Q: What does HSE06 give for zinc-blende GeSi(1 1 0) (F4̄3m) (GeSi-terminated, with GeSi beneath, from the bulk band edges)?
A: The electron affinity χ is 4.0 eV.